Simulation summary

LAK run on Tl2InI3 (Cmmm), at 1.5 GPa finished: direction-averaged hole mass m_h (harmonic mean) = 0.343 m₀
PBEsol run on Zn5STe4 (R3m) finished: direction-averaged hole mass m_h (harmonic mean) = 0.200 m₀
SCAN run on MgAl2SnO6 (R32) finished: direction-averaged hole mass m_h (harmonic mean) = 0.738 m₀
BLYP run on Ca2HfSnO6 (Amm2) (remark: doubtful) finished: direction-averaged hole mass m_h (harmonic mean) = 1.774 m₀
PBE+D4 run on AlGaP2 (P3m1) finished: direction-averaged hole mass m_h (harmonic mean) = 0.317 m₀
LDA run on Ge2SeTe, ultrathin sheet, +0.5% biaxial strain in its plane finished: direction-averaged hole mass m_h (harmonic mean) = 0.093 m₀, energy relative to the unstrained structure = 0.492 meV/atom, mean in-plane stress (σ_xx + σ_yy)/2 (negative in compression) = 0.735 N/m
PBE run on YScAlN3 (P21) finished: direction-averaged hole mass m_h (harmonic mean) = 1.207 m₀
PW91 run on HfTiO4 (Cm) (remark: doubtful) finished: direction-averaged hole mass m_h (harmonic mean) = 7.418 m₀
PBE run on In3AlGa2N6 (P31m), -1.5% uniaxial strain along [0001] finished: direction-averaged hole mass m_h (harmonic mean) = 0.313 m₀
LDA run on ScInN2 (P4/mmm) (remark: doubtful) finished: direction-averaged hole mass m_h (harmonic mean) = 0.531 m₀
GLLB-SC run on K4BePAs (R3m), +2.25% shear strain between [1-100] and [0001] (remark: doubtful) finished: direction-averaged hole mass m_h (harmonic mean) = 3.551 m₀
r2SCAN run on InGaO3 (Cm), -1% uniaxial strain along [010] finished: direction-averaged hole mass m_h (harmonic mean) = 1.737 m₀
r2SCAN+D3(BJ) run on MoSnS4 (P-6m2) (remark: doubtful: the gap is so narrow that the bands may be inverted) finished: direction-averaged hole mass m_h (harmonic mean) = 0.933 m₀
BLYP run on lead zirconate titanate 50/50 (Pb2ZrTiO6) (P4/mmm) finished: direction-averaged hole mass m_h (harmonic mean) = 0.505 m₀
PBEsol run on MgZn3O4 (Cm), +4.5% biaxial strain in the (001) plane finished: direction-averaged hole mass m_h (harmonic mean) = 0.528 m₀
GLLB-SC run on ZrSi3O8 (C2/m) finished: direction-averaged hole mass m_h (harmonic mean) = 1.720 m₀
r2SCAN run on GeSi3C4 (Cm) finished: direction-averaged hole mass m_h (harmonic mean) = 0.630 m₀
revPBE run on rhombohedral barium metatitanate (R3m), +3% uniaxial strain along [0001], other dimensions held (remark: doubtful) finished: direction-averaged hole mass m_h (harmonic mean) = 1.269 m₀
r2SCAN run on Hf3Ti3N4O6 (Cm), +2.4% biaxial strain in the (001) plane, other dimensions held (remark: doubtful) finished: direction-averaged hole mass m_h (harmonic mean) = 1.639 m₀, energy relative to the unstrained structure = 20.78 meV/atom
r2SCAN run on zirconium orthogermanate (ZrGeO4) (I-4m2), at 2 GPa finished: direction-averaged hole mass m_h (harmonic mean) = 5.050 m₀
PBE run on Gd2GaAlO6 (R-3) (remark: doubtful) finished: direction-averaged hole mass m_h (harmonic mean) = 1.096 m₀
PBEsol run on TaBiV2O10 (P4) (remark: doubtful) finished: direction-averaged hole mass m_h (harmonic mean) = 1.642 m₀
PBE run on HgZn4S5 (R3m) finished: direction-averaged hole mass m_h (harmonic mean) = 0.467 m₀
TPSS run on hexagonal La2O3 (P-3m1) (remark: doubtful) finished: direction-averaged hole mass m_h (harmonic mean) = 2.010 m₀